platinum iridium telluride (Pt2IrTe6) (P-31m) | r2SCAN+rVV10 | nearest neighbours (Ir–Te): 2.65 Å | nearest neighbours (Pt–Te): 2.70 Å
magnesium gallium sulfide (MgGa4S7) (Pmn21) | r²SCAN | nearest neighbours (Ga–S): 2.26 Å | nearest neighbours (Mg–S): 2.44 Å
C9H15NO4 (P-1) | r2SCAN+rVV10 | nearest neighbours (H–N): 1.03 Å | nearest neighbours (C–H): 1.09 Å | nearest neighbours (C–O): 1.23 Å | nearest neighbours (C–C): 1.40 Å
ordered LaPd3As0.5P0.5 (Pmmn) | r²SCAN | nearest neighbours (Pd–P): 2.34 Å | nearest neighbours (Pd–As): 2.47 Å | nearest neighbours (La–Pd): 3.00 Å
Rb4NaNp3O12 (Im-3m) | r²SCAN | nearest neighbours (Np–O): 1.87 Å | nearest neighbours (Na–O): 2.46 Å | nearest neighbours (Rb–O): 3.06 Å
intermetallic MnNi2 (I41/amd) | r²SCAN | nearest neighbours (Mn–Ni): 2.49 Å
cubic caesium antimonide | r2SCAN+rVV10 | nearest neighbours (Cs–Cs): 3.93 Å | nearest neighbours (Cs–Sb): 3.93 Å
intermetallic Ca3Mg2Au4 (C2/m) | r²SCAN | nearest neighbours (Mg–Au): 2.69 Å | nearest neighbours (Ca–Au): 3.01 Å